At the DFT (PBEsol) level, Pt4CoNi (P4/nmm, no. 129) (sheared by +1.5% between the [110] and [001] axes) shows a D(E) averaged from about 0.4 eV below to about 0.4 eV above E_F of 1.219 states/eV per atom, a spin polarization around the Fermi energy of -35.36 %, a maximum local spin moment of 2.011 μ_B, a ΔE vs. the undeformed cell of 1.261 meV/atom and a shear stress τ of 1.966 GPa.

According to r2SCAN meta-GGA, W2PdPtNi2 (P4mm) has a bulk elastic modulus of 261 GPa.